Computed values

Formula & Case & Theory & Remark & Result \\
\hline
vacuum-separated ZrO$_2$ (001) slab containing 6 cation layers and constructed from the monoclinic structure (space group P21/c) & with 2 HCl taken up on each face per 27 Å² cell & r2SCAN+rVV10 & not checked against measurements & (d_1,2 − d$_{bulk}$)/d$_{bulk}$ for cation planes numbered from the surface (mean over both sides of the slab) 1.4 %; (d_2,3 − d$_{bulk}$)/d$_{bulk}$ for cation planes numbered from the surface (mean over both sides of the slab) 1.1 %; (d_3,4 − d$_{bulk}$)/d$_{bulk}$ for cation planes numbered from the surface (mean over both sides of the slab) 1.0 % \\
a free-standing (100) film of 8 cation layers cut from tetragonal (P42/nmc) Hf0.5Zr0.5O2 & indexed on a 3.6 × 3.6 × 5.2 Å cell, Hf and Zr in alternate planes, with 3 × (O replaced by NH) on each face per 37 Å² cell & r2SCAN+rVV10 & not checked against measurements; it may have no barrier to the lower form; only metastable & (d_1,2 − d$_{bulk}$)/d$_{bulk}$ for cation planes numbered from the surface (mean over both sides of the slab) -14.9 %; (d_2,3 − d$_{bulk}$)/d$_{bulk}$ for cation planes numbered from the surface (mean over both sides of the slab) 5.2 %; (d_3,4 − d$_{bulk}$)/d$_{bulk}$ for cation planes numbered from the surface (mean over both sides of the slab) 0.4 %; (d_4,5 − d$_{bulk}$)/d$_{bulk}$ for cation planes numbered from the surface (mean over both sides of the slab) -0.3 % \\
slab model of the orthorhombic Pca21 HfO$_2$ (001) surface (free-standing, 6 cation layers) & polar axis c, with 1 × (O replaced by 2 Cl) on each face per 26 Å² cell, faces named by its polarization as cut & r2SCAN+rVV10 & not checked against measurements; the film left that phase as it relaxed, and what it became depends on the search & expansion (+) or contraction (−) of the 1–2 cation layer spacing relative to bulk (numbering starts at the face the polarization points toward) -5.4 %; expansion (+) or contraction (−) of the 2–3 cation layer spacing relative to bulk (numbering starts at the face the polarization points toward) 11.8 %; expansion (+) or contraction (−) of the 3–4 cation layer spacing relative to bulk (numbering starts at the face the polarization points toward) -8.7 %; expansion (+) or contraction (−) of the 4–5 cation layer spacing relative to bulk (numbering starts at the face the polarization points toward) 11.8 %; expansion (+) or contraction (−) of the 5–6 cation layer spacing relative to bulk (numbering starts at the face the polarization points toward) -5.7 % \\